Relaxed structures from a DFT study of an O vacancy holding one H in amorphous In-Ta oxide (In:Ta = 5:1)

They can include metastable forms and reference structures, such as a clean host or a free molecule. Learned potentials proposed many of the starting structures, and made any amorphous part.

A periodic cell (HIn50O99Ta10, charge -1), relaxed in r2SCAN:
160
Lattice="12.8023 0 0 0 12.8023 0 0 0 12.8023" pbc="T T T"
O 6.393 6.654 0.047
O 5.798 1.464 0.121
O 4.39 4.27 0.109
In 10.894 5.875 0.177
In 7.774 2.051 0.327
In 2.371 5.477 0.303
H 0.681 8.863 0.251
O 11.381 0.857 0.368
O 2.133 2.598 0.384
O 12.104 4.105 0.376
O 3.325 0.178 0.549
In 0.606 1.26 0.483
Ta 4.032 1.96 0.454
O 8.82 5.811 0.652
O 8.868 0.278 1.111
O 9.603 3 1.059
O 0.278 6.276 1.12
O 2.994 7.506 1.105
O 2.731 10.227 1.185
O 6.311 11.462 1.155
In 5.909 5.1 1.352
In 7.717 7.668 1.377
O 0.07 10.998 1.501
O 7.043 3.393 1.909
In 1.014 8.057 1.938
O 9.641 8.315 1.862
In 10.86 10.116 1.949
In 4.774 10.414 2.103
In 10.443 1.446 2.167
Ta 12.744 4.543 2.207
O 4.375 2.408 2.297
O 1.855 4.606 2.264
O 10.855 5.471 2.346
O 1.103 0.462 2.415
In 8.902 4.464 2.439
Ta 1.835 11.499 2.368
O 12.391 2.665 2.523
O 6.191 8.694 2.493
In 7.871 11.917 2.559
O 4.513 5.642 2.727
O 7.412 5.91 2.995
O 12.12 8.7 2.992
O 9.552 10.947 3.289
O 3.547 11.879 3.287
In 10.578 7.309 3.411
O 7.864 1.036 3.49
In 6.155 2.162 3.457
In 3.504 3.977 3.558
In 3.735 7.245 3.719
O 1.708 7.534 3.841
O 1.391 10.403 3.772
O 4.167 9.337 3.912
O 6.561 10.981 4.002
O 10.669 0.814 4.074
O 9.573 3.267 4.127
O 12.614 5.052 4.085
In 0.559 1.622 4.158
Ta 6.366 9.017 4.384
O 2.469 2.478 4.465
O 5.509 3.736 4.629
O 8.016 8.294 4.644
In 6.466 5.568 4.899
Ta 9.095 1.415 5.116
O 3.257 5.476 5.099
O 10.086 6.163 5.064
O 5.407 7.382 5.127
In 0.023 9.209 5.052
O 10.56 8.666 5.162
In 3.113 10.742 5.159
O 5.538 1.065 5.258
In 11.014 4.238 5.324
In 1.255 5.89 5.303
O 11.885 11.066 5.312
O 1.538 0.112 5.396
In 9.85 10.779 5.447
In 3.428 1.049 5.599
O 12.516 2.774 5.612
O 8.477 12.411 5.677
O 7.802 2.488 5.987
In 6.332 11.96 5.966
O 0.147 7.404 6.062
O 5.767 9.788 6.106
Ta 9.276 7.578 6.249
O 7.812 6.303 6.359
O 1.555 10.113 6.43
O 4.124 12.014 6.531
O 10.236 1.603 6.656
In 0.186 12.075 6.715
In 5.948 2.746 6.757
O 8.847 9.448 6.901
O 5.695 4.841 7.036
O 3.809 2.548 7.112
O 1.48 4.838 7.172
In 3.569 4.832 7.211
O 11.544 4.657 7.344
In 4.953 8.33 7.328
In 0.307 3.128 7.571
O 3.599 6.9 7.73
O 10.694 11.817 7.693
O 10.031 6.938 7.824
O 12.56 1.012 7.91
In 12.23 6.967 7.877
O 11.794 9.2 7.946
O 6.628 11.546 8.041
In 7.088 5.811 8.283
Ta 10.415 0.948 8.424
O 6.647 7.915 8.47
In 1.736 9.73 8.485
O 3.804 9.702 8.511
In 7.748 9.832 8.623
O 8.619 0.898 8.787
O 0.478 11.393 8.774
In 4.746 11.506 8.839
O 5.843 2.488 8.989
O 8.42 4.373 9.045
O 1.19 7.83 9.045
In 3.678 1.958 9.126
Ta 11.288 10.547 9.057
O 1.598 2.467 9.236
In 10.473 4.758 9.151
O 10.886 2.587 9.29
O 3.519 4.669 9.506
O 3.126 12.743 9.451
O 12.098 6.024 9.711
In 2.91 6.69 9.684
In 7.807 2.455 9.844
O 9.583 9.993 9.78
In 0.46 0.634 9.886
O 11.136 12.54 10.127
O 6.23 5.717 10.207
O 6.624 9.74 10.402
O 12.272 9.694 10.559
O 8.435 7.34 10.796
In 5.098 4.08 10.87
In 0.005 7.609 10.884
In 6.333 7.741 10.904
O 4.235 7.807 10.956
O 5.114 11.716 11.031
O 3.799 2.35 11.189
In 1.656 3.586 11.151
O 0.03 2.183 11.338
O 10.134 4.679 11.274
O 2.309 10.035 11.335
O 9.118 1.706 11.439
In 8.105 5.387 11.494
O 7.95 11.905 11.542
In 3.124 12.036 11.506
O 7.083 3.524 11.59
O 1.929 7.18 11.57
In 9.54 8.932 11.661
O 1.029 12.472 11.749
In 10.887 2.801 11.95
Ta 6.576 10.849 12.05
In 9.888 12.541 12.004
O 11.176 7.715 12.142
In 0.106 10.627 12.263
Ta 3.257 8.712 12.364
O 7.762 9.358 12.749
O 10.64 10.609 12.668
O 4.911 9.532 12.761

A periodic cell (HIn50O99Ta10, charge -1), relaxed in HSE06:
160
Lattice="12.8023 0 0 0 12.8023 0 0 0 12.8023" pbc="T T T"
O 6.409 6.615 0.049
O 4.902 9.503 0.015
O 5.817 1.426 0.115
O 4.503 4.088 0.064
In 2.163 5.527 0.237
In 10.9 5.89 0.182
In 7.777 2.058 0.335
H 0.641 8.883 0.257
O 11.407 0.898 0.369
O 2.165 2.595 0.354
O 12.093 4.128 0.41
O 3.301 0.209 0.54
In 0.638 1.28 0.46
Ta 4.085 2 0.459
O 8.841 5.81 0.635
O 8.879 0.292 1.144
O 9.604 3.007 1.065
O 0.245 6.31 1.148
O 2.93 7.493 1.062
O 2.697 10.198 1.192
O 6.363 11.412 1.208
In 5.888 5.058 1.316
In 7.721 7.615 1.394
O 0.064 11.029 1.488
O 7.049 3.389 1.914
O 9.636 8.312 1.861
In 10.855 10.112 1.944
In 1.012 8.086 1.954
In 4.767 10.378 2.088
In 10.459 1.471 2.164
Ta 12.715 4.551 2.237
O 4.393 2.398 2.307
O 1.809 4.601 2.258
Ta 1.833 11.521 2.344
O 1.108 0.482 2.402
In 8.904 4.463 2.436
O 10.843 5.492 2.359
O 6.226 8.686 2.489
O 12.375 2.683 2.562
In 7.89 11.937 2.613
O 4.478 5.632 2.655
O 7.419 5.896 2.982
O 12.117 8.721 3
O 3.557 11.841 3.216
O 9.554 10.925 3.294
In 10.581 7.322 3.412
O 7.819 1.043 3.506
In 6.15 2.196 3.49
In 3.497 3.997 3.532
In 3.74 7.205 3.715
O 1.728 7.544 3.831
O 1.368 10.454 3.765
O 4.178 9.298 3.874
O 6.581 10.958 4.032
O 10.573 0.801 4.054
In 0.623 1.668 4.145
O 9.572 3.279 4.128
O 12.603 5.071 4.111
Ta 6.365 9.004 4.374
O 2.525 2.479 4.453
O 5.505 3.784 4.618
O 8.006 8.272 4.652
In 6.504 5.569 4.892
Ta 9.055 1.412 5.114
O 3.241 5.475 5.085
O 10.085 6.166 5.057
O 5.415 7.35 5.089
In 0.006 9.242 5.058
In 3.114 10.689 5.094
O 10.555 8.664 5.154
O 5.562 1.104 5.301
In 11.007 4.228 5.331
In 1.255 5.907 5.307
O 1.506 0.189 5.422
In 9.822 10.778 5.447
O 11.853 11.07 5.371
In 3.448 1.037 5.591
O 12.51 2.76 5.592
O 8.446 12.414 5.68
O 7.794 2.542 5.965
In 6.276 11.932 5.986
O 0.164 7.431 6.058
O 5.738 9.74 6.09
Ta 9.271 7.567 6.224
O 4.114 11.981 6.339
O 7.812 6.28 6.369
O 1.561 10.127 6.402
O 10.195 1.611 6.658
In 0.181 12.115 6.709
In 5.956 2.755 6.773
O 8.85 9.433 6.884
O 3.83 2.513 7.136
O 1.5 4.792 7.133
O 5.678 4.827 7.072
In 3.566 4.817 7.236
O 11.546 4.611 7.345
In 4.962 8.308 7.324
In 0.326 3.106 7.535
O 3.619 6.88 7.733
O 10.647 11.837 7.729
O 10.035 6.947 7.795
O 12.507 1.032 7.919
In 12.206 7.049 7.858
O 11.758 9.229 7.961
O 6.639 11.466 8.035
In 7.084 5.805 8.291
Ta 10.368 0.959 8.413
In 1.779 9.8 8.447
O 6.654 7.906 8.462
O 3.829 9.671 8.519
In 7.788 9.778 8.626
O 0.467 11.415 8.745
O 8.577 0.914 8.794
O 5.856 2.533 9.028
O 1.2 7.907 9.008
In 3.725 1.805 9.097
O 8.443 4.408 9.065
In 10.503 4.757 9.147
Ta 11.285 10.581 9.063
O 1.638 2.384 9.212
In 4.963 11.261 9.162
O 10.834 2.573 9.316
O 3.326 12.6 9.446
O 3.449 4.719 9.573
O 12.095 6.083 9.66
In 2.907 6.756 9.678
O 9.587 9.985 9.787
In 0.352 0.697 9.91
In 7.846 2.489 9.857
O 11.116 12.555 10.144
O 6.22 5.718 10.206
O 6.513 9.781 10.36
O 12.265 9.743 10.569
In 5.12 4.035 10.803
O 8.411 7.354 10.78
In 12.784 7.67 10.823
In 6.323 7.743 10.925
O 4.228 7.828 10.979
O 3.782 2.31 11.126
In 1.808 3.528 11.113
O 5.141 11.724 11.231
O 0.046 2.261 11.334
O 10.162 4.697 11.267
O 2.328 10.088 11.362
O 9.129 1.701 11.467
In 8.118 5.399 11.482
O 1.882 7.267 11.527
In 3.112 12.093 11.518
O 7.122 3.532 11.58
O 7.99 11.83 11.603
In 9.55 8.924 11.653
O 1.005 12.507 11.713
In 10.891 2.826 11.964
In 9.897 12.556 12.045
O 11.168 7.703 12.098
Ta 6.611 10.813 12.142
In 0.123 10.648 12.267
Ta 3.231 8.73 12.375
O 7.732 9.266 12.693
O 10.628 10.607 12.683

A periodic cell (HIn50O99Ta10, charge +1), relaxed in r2SCAN:
160
Lattice="12.8023 0 0 0 12.8023 0 0 0 12.8023" pbc="T T T"
O 5.777 1.444 0.101
O 4.44 4.174 0.084
O 6.257 6.663 0.062
O 2.182 2.766 0.24
In 10.743 5.952 0.225
O 11.411 0.976 0.291
In 7.777 2.039 0.335
O 12.133 4.275 0.32
In 0.616 1.457 0.48
Ta 4.06 1.976 0.495
O 3.179 0.262 0.639
O 8.666 5.776 0.638
In 2.82 5.481 0.725
O 2.708 7.651 0.839
O 9.61 3.057 0.995
O 8.916 0.304 1.13
O 0.676 10.282 1.202
O 3.253 10.322 1.157
O 6.398 11.468 1.184
In 7.656 7.677 1.302
In 5.969 5.082 1.392
O 0.178 6.418 1.395
O 7.028 3.336 1.909
O 9.584 8.141 1.915
In 10.671 9.931 1.901
In 0.972 8.232 2.019
In 10.496 1.553 2.135
Ta 12.7 4.659 2.203
Ta 1.994 11.481 2.249
O 0.904 0.232 2.271
O 4.375 2.395 2.31
O 1.807 4.537 2.318
O 12.481 2.65 2.4
In 8.861 4.436 2.442
O 10.753 5.434 2.356
O 4.219 5.738 2.386
In 4.983 10.521 2.379
O 6.217 8.673 2.532
In 7.948 11.933 2.601
O 7.316 5.819 3.037
O 12.033 8.755 3.04
O 9.51 10.824 3.33
O 3.563 11.942 3.287
O 7.818 1.023 3.461
In 10.595 7.237 3.488
In 6.175 2.214 3.551
In 3.468 3.96 3.555
O 1.45 10.4 3.656
In 3.75 7.235 3.818
O 1.718 7.564 3.863
O 10.56 0.735 4.009
O 9.685 3.182 3.986
O 6.551 10.926 3.995
In 0.602 1.555 4.057
O 12.553 5.07 4.103
O 4.207 9.315 4.06
O 2.495 2.392 4.409
Ta 6.453 8.898 4.442
O 5.384 3.851 4.498
O 8.105 8.187 4.642
Ta 9.069 1.394 5.037
In 6.614 5.443 5.016
O 3.222 5.481 5.035
O 10.05 6.073 5.116
O 5.474 7.268 5.108
In 12.8 9.223 5.098
O 10.613 8.598 5.226
In 3.012 10.722 5.15
O 5.606 1.075 5.324
In 10.996 4.146 5.345
In 1.208 5.892 5.322
O 11.868 11.086 5.296
O 1.533 0.083 5.368
In 3.474 0.983 5.545
O 12.529 2.686 5.503
In 9.847 10.763 5.483
O 7.751 2.729 5.653
O 8.449 12.422 5.667
In 6.296 11.881 6.001
O 0.196 7.424 6.142
O 5.998 9.667 6.179
Ta 9.338 7.529 6.308
O 4.148 11.939 6.37
O 7.824 6.32 6.474
O 1.499 10.139 6.466
O 10.115 1.745 6.623
In 0.154 12.109 6.702
In 6.085 2.614 6.852
O 8.885 9.393 6.907
In 3.632 4.698 7.049
O 5.76 4.71 7.035
O 3.895 2.476 7.084
O 1.563 4.735 7.117
O 11.572 4.507 7.348
In 4.941 8.278 7.296
In 0.358 3.053 7.452
O 3.723 6.713 7.703
O 10.619 11.868 7.67
O 12.424 1.054 7.867
O 10.105 6.901 7.888
O 11.792 9.306 7.874
In 12.283 7.186 8.004
O 6.661 11.507 8.068
In 7.027 5.804 8.341
Ta 10.308 0.999 8.359
O 6.567 7.887 8.541
O 3.858 9.619 8.523
In 1.807 9.876 8.544
In 7.736 9.751 8.594
O 8.492 0.94 8.671
O 0.454 11.475 8.783
In 3.773 1.686 9.023
O 5.867 2.479 9.036
Ta 11.245 10.599 9.038
O 1.685 2.243 9.089
O 8.417 4.44 9.122
In 10.516 4.835 9.125
O 1.284 7.94 9.127
In 5.001 11.213 9.213
O 10.72 2.563 9.364
O 3.322 12.505 9.414
In 2.841 6.616 9.56
O 3.316 4.589 9.746
O 12.14 6.108 9.737
O 9.548 9.977 9.732
In 0.304 0.691 9.869
In 7.882 2.481 9.875
O 11.077 12.557 10.111
O 6.088 5.702 10.216
O 6.512 9.789 10.363
O 12.184 9.732 10.523
In 5.115 3.947 10.804
O 8.28 7.372 10.801
In 1.886 3.387 10.925
In 6.147 7.744 10.911
O 3.917 7.662 11.025
O 3.797 2.18 11.106
In 0.155 7.558 11.11
O 0.056 2.345 11.25
O 10.123 4.773 11.261
O 5.128 11.736 11.309
In 8.055 5.39 11.428
O 2.393 10.155 11.365
O 9.104 1.715 11.453
In 9.558 8.893 11.543
O 8.022 11.881 11.502
In 3.117 12.214 11.522
O 7.07 3.515 11.596
O 1.006 12.599 11.721
O 1.513 5.303 11.849
In 10.877 2.89 11.893
In 9.915 12.59 12.03
In 0.068 10.758 12.113
Ta 6.681 10.85 12.136
O 11.148 7.797 12.248
H 0.65 5.055 12.294
Ta 3.433 8.942 12.409
O 5.223 9.299 12.619
O 7.919 9.409 12.769
O 10.761 10.708 12.76

A periodic cell (HIn50O99Ta10, charge +1), relaxed in HSE06:
160
Lattice="12.8023 0 0 0 12.8023 0 0 0 12.8023" pbc="T T T"
O 10.817 10.777 0.038
O 5.79 1.457 0.105
O 4.433 4.186 0.097
O 6.285 6.63 0.07
O 2.187 2.705 0.231
In 10.759 5.943 0.218
O 11.406 1.003 0.298
In 7.778 2.055 0.34
O 12.125 4.268 0.338
In 0.614 1.432 0.464
Ta 4.074 1.978 0.489
O 3.235 0.248 0.614
O 8.695 5.782 0.628
In 2.823 5.489 0.735
O 2.729 7.641 0.862
O 9.605 3.062 1.008
O 8.903 0.329 1.145
O 0.76 10.259 1.179
O 3.3 10.304 1.161
O 6.446 11.41 1.179
In 7.664 7.652 1.318
In 5.96 5.074 1.409
O 0.163 6.414 1.42
O 7.029 3.343 1.914
In 10.62 9.913 1.905
O 9.565 8.131 1.968
In 0.972 8.222 2.006
In 10.493 1.565 2.135
O 0.946 0.231 2.249
Ta 12.699 4.65 2.208
Ta 2.02 11.472 2.232
O 4.38 2.407 2.301
O 1.805 4.524 2.303
O 12.479 2.646 2.42
In 8.864 4.439 2.443
O 10.757 5.425 2.36
O 4.215 5.731 2.394
In 5.006 10.507 2.369
O 6.231 8.664 2.535
In 7.943 11.955 2.614
O 7.32 5.809 3.03
O 12.036 8.775 3.018
O 9.484 10.826 3.326
O 3.585 11.915 3.265
O 7.771 1.022 3.483
In 10.642 7.226 3.48
In 6.154 2.225 3.56
In 3.464 3.966 3.554
O 1.447 10.431 3.649
In 3.733 7.225 3.811
O 1.713 7.569 3.851
O 10.497 0.742 3.987
In 0.636 1.579 4.05
O 9.656 3.202 4.019
O 4.202 9.294 4.038
O 6.535 10.918 3.999
O 12.563 5.068 4.105
O 2.526 2.385 4.398
Ta 6.419 8.893 4.445
O 5.386 3.876 4.481
O 8.061 8.182 4.677
Ta 9.04 1.397 5.048
O 3.192 5.484 5.027
In 6.607 5.461 5.009
O 10.075 6.083 5.104
O 5.454 7.254 5.086
In 12.784 9.244 5.088
In 3.024 10.707 5.116
O 10.597 8.604 5.196
O 5.583 1.094 5.346
In 11.001 4.143 5.343
In 1.19 5.914 5.334
O 11.84 11.088 5.328
O 1.508 0.131 5.391
O 12.528 2.68 5.495
In 9.822 10.758 5.466
In 3.46 0.992 5.576
O 7.729 2.706 5.678
O 8.429 12.415 5.662
In 6.274 11.882 5.989
O 0.17 7.443 6.136
O 5.933 9.658 6.167
Ta 9.333 7.523 6.274
O 4.131 11.937 6.322
O 1.505 10.144 6.42
O 7.847 6.275 6.462
O 10.095 1.717 6.628
In 0.132 12.134 6.698
In 6.063 2.634 6.857
O 8.885 9.393 6.888
In 3.623 4.724 7.04
O 5.742 4.724 7.034
O 3.882 2.492 7.1
O 1.562 4.717 7.092
O 11.55 4.464 7.348
In 4.925 8.288 7.33
In 0.354 3.051 7.44
O 3.716 6.722 7.721
O 10.619 11.894 7.703
O 12.42 1.072 7.884
O 10.106 6.926 7.854
O 11.802 9.35 7.888
In 12.264 7.255 8.013
O 6.643 11.473 8.046
In 7.038 5.803 8.334
Ta 10.304 1.01 8.374
O 6.578 7.881 8.501
O 3.844 9.654 8.514
In 1.792 9.877 8.482
In 7.739 9.739 8.567
O 8.499 0.946 8.71
O 0.473 11.491 8.755
In 3.789 1.718 9.04
O 5.877 2.491 9.022
O 1.693 2.239 9.106
O 8.429 4.455 9.133
In 10.53 4.847 9.126
O 1.291 7.959 9.055
Ta 11.245 10.626 9.06
In 5.018 11.203 9.232
O 10.713 2.57 9.377
O 3.394 12.543 9.442
In 2.812 6.64 9.571
O 12.114 6.162 9.724
O 9.55 9.953 9.715
O 3.291 4.623 9.779
In 0.306 0.695 9.874
In 7.883 2.499 9.877
O 11.084 12.567 10.13
O 6.082 5.703 10.196
O 6.537 9.755 10.35
O 12.176 9.793 10.54
O 8.254 7.318 10.74
In 5.104 3.99 10.819
In 1.893 3.372 10.938
In 6.144 7.72 10.921
O 3.929 7.655 11.021
O 3.83 2.229 11.109
In 0.187 7.583 11.151
O 0.056 2.338 11.253
O 10.137 4.763 11.263
O 5.168 11.705 11.313
In 8.069 5.372 11.434
O 2.446 10.17 11.381
O 9.095 1.72 11.468
In 9.52 8.81 11.469
O 8.059 11.823 11.532
In 3.149 12.196 11.522
O 7.065 3.527 11.586
O 1.024 12.59 11.714
In 10.877 2.885 11.889
O 1.52 5.233 11.898
In 0.067 10.768 12.141
Ta 6.703 10.802 12.131
In 9.913 12.599 12.061
O 11.101 7.79 12.232
H 0.656 5.006 12.337
Ta 3.431 8.928 12.41
O 5.229 9.267 12.595
O 7.937 9.338 12.736

A periodic cell (HIn50O99Ta10, charge +1), relaxed in r2SCAN:
160
Lattice="12.8023 0 0 0 12.8023 0 0 0 12.8023" pbc="T T T"
O 5.729 1.492 0.047
O 4.396 4.213 0.115
In 10.876 6.08 0.076
O 6.348 6.607 0.081
O 2.136 2.861 0.222
O 10.964 11.066 0.243
O 11.388 1.118 0.307
In 7.741 2.067 0.334
O 12.142 4.232 0.337
O 7.986 9.528 0.263
In 0.604 1.509 0.472
Ta 4.027 2.05 0.499
O 3.18 0.315 0.622
O 8.824 5.923 0.597
In 2.638 5.538 0.731
O 2.671 7.779 0.699
O 9.566 3.134 0.941
O 8.882 0.405 1.166
O 0.876 10.264 1.173
O 3.405 10.412 1.188
O 6.363 11.521 1.207
O 0.527 6.337 1.338
In 7.622 7.689 1.421
In 5.856 5.101 1.46
In 10.473 9.794 1.792
O 7.026 3.39 1.897
In 1.012 8.256 2.022
Ta 12.712 4.601 2.142
In 10.458 1.655 2.152
O 10.862 5.524 2.215
O 0.948 0.246 2.261
O 4.392 2.437 2.315
In 8.885 4.554 2.346
O 9.416 8.106 2.288
Ta 2.046 11.496 2.254
O 1.812 4.413 2.376
O 4.105 5.837 2.37
O 12.475 2.643 2.459
In 5.029 10.553 2.499
In 7.974 11.925 2.571
O 6.134 8.643 2.655
O 7.291 5.856 3.025
O 12.027 8.736 2.956
O 9.499 10.81 3.334
O 3.584 11.968 3.372
O 7.746 0.96 3.527
In 6.199 2.261 3.558
In 3.471 3.977 3.588
In 10.716 7.167 3.552
O 1.476 10.422 3.663
O 9.655 3.179 3.864
In 3.753 7.278 3.89
O 1.705 7.619 3.892
O 10.503 0.729 3.991
In 0.654 1.502 4.062
O 12.473 5.167 4.055
O 6.568 10.924 4.058
O 4.191 9.354 4.223
O 2.528 2.358 4.408
O 5.42 3.926 4.454
Ta 6.445 8.91 4.556
O 8.082 8.203 4.79
Ta 9.048 1.35 5.04
O 3.224 5.509 5.051
In 6.667 5.481 5.069
O 9.959 6.024 5.103
In 0.055 9.18 5.059
In 10.97 4.093 5.233
O 5.466 7.274 5.207
In 2.965 10.792 5.231
In 1.186 5.856 5.273
O 10.697 8.528 5.288
O 11.893 11.032 5.323
O 1.597 0.016 5.436
O 5.609 1.087 5.354
O 12.524 2.645 5.446
In 9.871 10.7 5.453
In 3.496 0.999 5.587
O 7.764 2.746 5.641
O 8.475 12.381 5.713
In 6.353 11.923 6.006
O 0.31 7.421 6.213
O 6.025 9.683 6.305
Ta 9.39 7.499 6.366
O 1.47 10.098 6.508
O 4.185 11.952 6.53
O 10.1 1.652 6.623
O 7.852 6.331 6.59
In 0.17 12.022 6.768
In 6.097 2.663 6.865
O 3.903 2.527 7.038
O 1.501 4.695 7.03
O 5.747 4.754 7.033
O 8.947 9.361 6.967
In 3.588 4.726 7.099
O 11.445 4.399 7.216
In 4.838 8.284 7.331
In 0.277 3.044 7.427
O 10.687 11.76 7.728
O 3.612 6.736 7.768
O 12.433 0.994 7.852
O 10.223 6.851 7.923
In 12.392 6.964 8.034
O 12.052 9.169 8.136
O 6.583 11.551 8.124
Ta 10.309 0.884 8.353
In 6.973 5.832 8.42
O 3.669 9.639 8.464
In 7.636 9.789 8.539
O 6.449 7.941 8.6
In 1.568 9.587 8.587
O 8.502 0.831 8.697
In 4.646 11.431 8.752
O 0.485 11.415 8.876
In 3.683 1.95 9.024
O 5.877 2.438 9.02
In 10.438 4.676 9.02
O 1.574 2.343 9.08
O 8.339 4.376 9.098
Ta 11.303 10.53 9.172
O 10.697 2.479 9.329
O 1.281 7.666 9.434
O 3.21 12.752 9.408
O 3.456 4.356 9.456
O 12.364 5.502 9.494
In 3.033 6.446 9.736
O 9.541 9.932 9.654
In 0.322 0.705 9.859
In 7.863 2.411 9.852
O 5.872 5.721 10.198
O 11.101 12.513 10.152
O 6.969 9.624 10.606
O 8.219 7.187 10.652
O 12.085 9.764 10.762
In 1.77 3.494 10.918
In 5.105 3.911 10.853
In 6.1 7.701 10.954
O 3.954 7.839 10.987
O 3.734 2.222 11.143
In 0.155 6.723 11.118
O 5.099 11.547 11.101
O 0.02 2.371 11.234
O 10.137 4.798 11.189
In 9.052 8.927 11.391
O 2.371 10.255 11.422
O 9.078 1.729 11.45
In 8.074 5.335 11.522
O 1.982 5.536 11.487
In 3.171 12.308 11.477
O 7.06 3.521 11.578
O 8.025 11.9 11.599
O 1.052 12.707 11.73
In 10.855 2.925 11.883
H 11.395 8.621 12.063
Ta 6.614 10.896 12.145
In 9.926 12.64 12.094
In 0.101 10.916 12.192
Ta 3.492 9.088 12.415
O 10.67 8.319 12.652
O 5.33 9.284 12.659

A periodic cell (HIn50O99Ta10, charge +1), relaxed in HSE06:
160
Lattice="12.8023 0 0 0 12.8023 0 0 0 12.8023" pbc="T T T"
O 5.751 1.527 0.033
O 4.391 4.241 0.111
In 10.919 6.083 0.093
O 6.383 6.579 0.082
O 2.145 2.818 0.196
O 7.966 9.477 0.228
O 11.387 1.129 0.313
In 7.745 2.094 0.338
O 10.967 11.102 0.29
O 12.13 4.218 0.373
In 0.601 1.508 0.474
Ta 4.045 2.058 0.475
O 3.243 0.317 0.577
O 8.875 5.933 0.605
In 2.643 5.547 0.72
O 2.647 7.771 0.691
O 9.569 3.139 0.957
O 8.868 0.43 1.175
O 0.884 10.245 1.176
O 3.401 10.387 1.204
O 6.386 11.489 1.204
O 0.527 6.326 1.366
In 7.625 7.681 1.423
In 5.853 5.1 1.47
In 10.477 9.81 1.803
O 7.03 3.403 1.897
In 1.001 8.241 2.033
O 0.985 0.235 2.247
In 10.462 1.666 2.153
Ta 12.726 4.595 2.159
O 10.885 5.537 2.25
O 4.397 2.45 2.292
O 1.829 4.39 2.327
O 9.409 8.134 2.276
Ta 2.045 11.468 2.271
In 8.898 4.559 2.351
O 4.103 5.844 2.365
O 12.493 2.623 2.462
In 5.035 10.542 2.484
O 6.141 8.642 2.647
In 7.966 11.946 2.574
O 7.306 5.851 3.017
O 12.021 8.743 2.958
O 9.479 10.817 3.323
O 3.584 11.934 3.365
O 7.705 0.96 3.537
In 6.176 2.265 3.55
In 10.688 7.197 3.54
In 3.462 3.978 3.576
O 1.453 10.428 3.681
O 9.648 3.195 3.883
In 3.732 7.262 3.89
O 1.697 7.614 3.893
O 10.443 0.729 3.967
In 0.693 1.514 4.055
O 12.529 5.086 4.074
O 6.55 10.914 4.056
O 4.176 9.336 4.195
O 2.561 2.343 4.397
O 5.418 3.941 4.419
Ta 6.412 8.901 4.548
O 8.049 8.197 4.794
Ta 9.018 1.345 5.041
O 3.2 5.499 5.043
In 6.645 5.488 5.052
O 10.013 6.045 5.105
In 0.032 9.198 5.072
In 10.989 4.076 5.228
O 5.45 7.259 5.176
In 2.975 10.774 5.227
In 1.177 5.87 5.304
O 10.668 8.552 5.269
O 1.595 0.029 5.447
O 5.592 1.092 5.364
O 12.515 2.591 5.449
In 9.846 10.695 5.435
O 11.867 11.033 5.374
In 3.491 0.999 5.617
O 7.745 2.723 5.651
O 8.453 12.37 5.699
In 6.334 11.915 5.989
O 0.276 7.431 6.211
Ta 9.37 7.495 6.337
O 5.957 9.67 6.277
O 1.475 10.099 6.501
O 4.178 11.944 6.516
O 10.074 1.617 6.625
O 7.859 6.293 6.559
In 0.173 12.037 6.775
In 6.086 2.666 6.865
O 8.93 9.362 6.947
O 1.509 4.657 7.007
O 5.735 4.753 7.018
O 3.9 2.526 7.053
In 3.583 4.732 7.105
O 11.426 4.339 7.213
In 0.28 3.026 7.413
In 4.837 8.289 7.364
O 3.603 6.747 7.762
O 10.676 11.774 7.776
O 12.427 0.996 7.873
O 10.199 6.877 7.894
In 12.343 7.054 8.042
O 6.581 11.508 8.094
O 12.063 9.206 8.168
Ta 10.301 0.89 8.358
In 6.979 5.822 8.401
O 3.665 9.655 8.472
In 7.658 9.778 8.54
O 6.48 7.934 8.564
In 1.569 9.602 8.58
O 8.507 0.839 8.737
In 4.667 11.425 8.761
O 0.496 11.43 8.869
In 3.702 1.968 9.038
O 5.895 2.453 9.004
In 10.447 4.661 9.011
O 1.585 2.331 9.096
O 8.352 4.389 9.095
Ta 11.309 10.564 9.208
O 10.694 2.476 9.335
O 3.449 4.378 9.446
O 1.287 7.687 9.443
O 3.281 12.771 9.431
O 12.32 5.572 9.451
In 3.029 6.456 9.731
O 9.561 9.914 9.662
In 0.307 0.722 9.877
In 7.867 2.436 9.855
O 5.828 5.749 10.143
O 11.109 12.515 10.185
O 6.967 9.596 10.59
O 8.208 7.163 10.653
O 12.096 9.808 10.791
In 1.79 3.479 10.925
In 5.112 3.961 10.856
In 6.105 7.678 10.96
O 3.958 7.821 11.001
O 3.774 2.283 11.135
In 0.153 6.713 11.101
O 5.125 11.525 11.103
O 0.02 2.383 11.239
O 10.166 4.789 11.19
In 9.05 8.891 11.377
O 2.402 10.253 11.434
O 9.07 1.745 11.465
In 8.128 5.335 11.547
O 1.97 5.52 11.48
In 3.19 12.277 11.475
O 7.069 3.563 11.563
O 8.049 11.856 11.617
O 1.061 12.704 11.732
In 10.859 2.927 11.896
H 11.395 8.637 12.053
Ta 6.631 10.86 12.143
In 9.911 12.655 12.118
In 0.082 10.949 12.233
Ta 3.49 9.075 12.42
O 10.669 8.336 12.632
O 5.321 9.273 12.659
